First-principles data

Crystal	Space group	System	Functional	Remark	Result	measured
monoclinic Hf3CN2	C2/m, #12	C2/m site ordering, fraction of unlike pairs = 44%	r²SCAN	-	volume 11.8 Å³ per atom	-
tetragonal Fe8Ag	I4/mmm, #139	-2.4% (001) biaxial strain	EAM (force field)	-	volume 12.1 Å³ per atom	-
orthorhombic Al8P5As3	Amm2, #38	Amm2 site ordering, fraction of unlike pairs = 38%	MACE-MPA-0 (machine-learned potential)	-	volume 21.6 Å³ per atom	-
cubic K9NTe3	Pm-3m, #221	-	PBEsol	-	density 2.662 g/cm³; mean distance to the nearest neighbour 3.120 Å; lattice constant a 7.759 Å; mean distance from the K site to its first shell of neighbours 3.502 Å	-
cubic PtNi	P2_13, #198	-	EAM (force field)	doubtful: the cell is unstable against strain in DFT	bulk modulus 222 GPa	-
Sn3Si3N8	C2	-	MS2	-	mean electron mass 0.25 electron masses	-
β-cristobalite SiO2	I-42d	-2.4% biaxial strain in the (100) plane	LDA	-	mean electron mass 0.60 electron masses	SiO2 (amorphous): electron mass = 0.5 m_e (film, tunnelling effective mass, thermally grown thin oxide, Fowler-Nordheim tunnelling)
monoclinic InSbSe2	C2/c, #15	-	HSE06	-	density of states within about 0.2 eV of the Fermi level 0.171 states/eV per atom	-
tetragonal Cs2HI	P4/mbm, #127	-	PET-OMAD-S+D3(BJ) (machine-learned potential)	without LO-TO splitting	top optical phonon 654 cm⁻¹	-
tetragonal Cu4O3	I4_1/amd, #141	uniaxial strain ∥ [100]: -0.75%	HSE06	-	net moment 0.29 μB per atom	-
cubic CoNi3Se4	P-43m, #215	-1% (110) biaxial strain	r²SCAN	-	net moment 0.18 μB per atom	-
Sn3Se2Te	P-3m1	started as P3m1	PET-OMAD-S (machine-learned potential)	doubtful: it includes the strain energy of another functional's geometry	energy of formation -0.39 eV per atom	-
tetragonal MnSn2	I4/mmm, #139	-	HSE06	not the ground state; doubtful: it relaxed to a cell whose proportions differ from the given one's by over 8%	density of states within about 0.2 eV of the Fermi level 0.452 states/eV per atom; spin polarisation near the Fermi level -31.49 %; elastic constant C11 77.15 GPa; elastic constant C12 31.31 GPa; elastic constant C13 41.68 GPa; elastic constant C33 47.32 GPa	-
trigonal RuRh4Ni5	P3m1, #156	+2.25% biaxial (0001) strain at constant perpendicular cell length	r²SCAN	-	density of states within about 0.2 eV of the Fermi level 1.342 states/eV per atom; spin polarisation near the Fermi level -35.21 %; largest spin moment on one atom 1.035 μB; mean in-plane stress, positive in tension 10.94 GPa	-
hexagonal NiAuPd3Al	P-6m2, #187	-	LAK	doubtful: it includes the strain energy of another functional's geometry	energy of formation -0.15 eV per atom	-
triclinic C10H7Sb3	P-1, #2	-	rVV10	-	lattice constant a 7.694 Å; lattice constant b 7.952 Å; lattice constant c 10.66 Å; density 2.735 g/cm³; mean distance to the nearest neighbour 1.360 Å; shortest distance from C to its first shell of neighbours 1.090 Å	-
delafossite PdCoO2	-	[1-100]–[0001] shear strain: +1.5%	r2SCAN+rVV10	-	density of states within about 0.2 eV of the Fermi level 0.118 states/eV per atom; energy relative to the unstrained cell 0.429 meV/atom; shear stress 0.907 GPa	-
NpSi2	C2/c	+3.6% uniaxial strain along [010]	r²SCAN	-	net moment 0.00 μB per atom	-
CsGaSe2	Immm	at 8 GPa	rMS-RPBEl	-	median energy of the optical transitions 6.166 eV	-
rhombohedral MoS2	-	[1-100]–[0001] shear strain: +1.5%	v2-sregTM	doubtful	mean electron mass 0.64 electron masses	MoS2 (P63/mmc): electron mass = 0.85 m_e (approximate, electron-doped surface layer, density of order 1e13 cm-2, ARPES)
orthorhombic ZrCr2B4	Immm, #71	-	MACE-MPA-0 (machine-learned potential)	-	lowest optical phonon at the zone centre (negative if imaginary) 196.4 cm⁻¹	-
monoclinic HgTl2PbBr4	C2/m, #12	-1% (100) biaxial strain	GLLB-SC	-	calculated band gap 3.34 eV	-
rhombohedral Gd2C	R-3m, #166	uniaxial strain ∥ [0001]: -1%	PBEsol+SOC	-	density of states within about 0.2 eV of the Fermi level 0.673 states/eV per atom; largest spin moment on one atom 6.943 μB; largest orbital moment on one atom, in size 0.007 μB	-
AgBiS	P1	-	PBEsol	-	volume 24.8 Å³ per atom	-